Simulation summary

When Ba2MoO5 (P212121) is calculated with r2SCAN+U, the theoretical smallest direct gap is 3.15 eV. When Mg2SnAs2 (P-3m1) is calculated with r2SCAN+rVV10, the magnetic moment is 0.0 Bohr magnetons per atom. We ran vdW-DF-cx on Ti<sub>2</sub>NS<sub>2</sub> (P-3m1, no. 164) and found that its formation energy from the elements is -1.6 eV/atom. We ran HSE06 hybrid DFT on Ca<sub>4</sub>MgS<sub>5</sub> (I4/m, no. 87) and found that its theoretical band gap E<sub>g</sub> is 3.6 eV. When ordered MoGe<sub>0.75</sub>Si<sub>0.25</sub> (R3, no. 146) is calculated with r2SCAN meta-GGA, the V/N is 15 A^3/atom. We ran Boltzmann equation in PET-MAD, on a structure that the potential relaxed and DFT didn't on Cu3Ga2AlSe6 (I-42d) (temperature: 300) and found that its average κ<sub>L</sub> at 300 K (MLIP, BTE) is 4.37 W m-1 K-1, its MLIP-BTE average κ<sub>lat</sub> at 300 K with no isotope scattering is 4.41 W m-1 K-1, its MLIP-predicted mean relative line width of the phonon modes at 300 K from the Peierls-Boltzmann equation is 2.16 %, its relative contribution of four-phonon processes to the scattering of heat-carrying modes at 300 K, from the Boltzmann transport equation with a machine-learned potential is 15.4 % and its Λ<sub>50</sub> at 300 K (phonon BTE, MLIP) is 88.4 nm. We ran r2SCAN meta-GGA on ordered In<sub>0.25</sub>Ga<sub>0.75</sub>N (P6<sub>3</sub>mc, no. 186) and found that its V/N is 12 A^3/atom. When KYTe<sub>2</sub> (R-3m, no. 166) is calculated with r2SCAN meta-GGA, the electron effective mass in the lightest direction is 0.45 m0, the heaviest principal electron mass is 0.81 m0, the DOS effective mass of electrons m<sub>de</sub> is 1.47 m0, the energy separation to the next conduction band at the CBM is 1.99 eV, the minimum interband spacing to the next-higher band over near-edge electron states is 1.77 eV and the energy of the lowest opposite-spin conduction state above the conduction band minimum is 0.00 eV. When ordered TlTa<sub>0.5</sub>Nb<sub>0.5</sub>O<sub>3</sub> (R3, no. 146) is calculated with r2SCAN with independent particles and HSE06's gap, the Abbe no. is 22.7, the polarization-dependent absorption edge shift is 0.03 eV, the independent-particle electronic dielectric constant is 3.92, the photovoltaic efficiency limit for an absorber thickness of 500 nm is 0.0 % and the α(589 nm) is 0.00 per μm. When K<sub>22</sub>CaCu<sub>8</sub>O<sub>16</sub> (C2, no. 5) is calculated with r2SCAN+U, the V/N is 20 A^3/atom. When Pb<sub>3</sub>BiNiNb<sub>3</sub>O<sub>13</sub> (P1, no. 1) (temperature: 300) is calculated with r2SCAN meta-GGA, the Γ<sub>4ph</sub>/Γ<sub>total</sub> of heat-carrying phonons at 300 K (r2SCAN, BTE) is 23.0 % and the phonon MFP at 50% of cumulative κ<sub>L</sub> at 300 K from the Boltzmann transport equation with r2SCAN is 1.4 nm. When KTiAs (P4/nmm, no. 129) is calculated with r2SCAN meta-GGA, the formation energy from the elements is -0.7 eV/atom. We ran r2SCAN meta-GGA on Tl<sub>2</sub>Zn<sub>3</sub>Se<sub>4</sub> (P2/c, no. 13) and found that its K<sub>0</sub> is 32 GPa. We ran r2SCAN, with independent particles on CuGe3Si (P-3m1) (gap: HSE06, wavelength: 365, period: 100, width: 30, height: 150) and found that its refractive index n of the film at 365 nm is 4.25 and its film extinction coefficient at 365 nm is 2.48. When Ge<sub>2</sub>Po<sub>2</sub>Te<sub>3</sub> (R-3m, no. 166) is calculated with HSE06, intrinsic part, bands filled at 300 K, the HSE06 SHC is 258 ħ/e S/cm and the HSE06 spin Hall conductivity with spin polarization parallel to the spin current is 50 ħ/e S/cm. We ran r2SCAN meta-GGA on Np<sub>2</sub>Cr<sub>2</sub>C<sub>3</sub> (C2/m, no. 12) (remark: only rough, in a semimetal) and found that its median-to-maximum ratio of the plasma frequencies along the three principal axes is 0.99.